Task: estimate the DFT-LDA result for Ag1 Au1 Mg2(1 1 0) surface [Fm-3m] (6.9 Å film) (remark: doubtful).
Answer: DOS within ~0.2 eV of E_F 0.409 states/eV per atom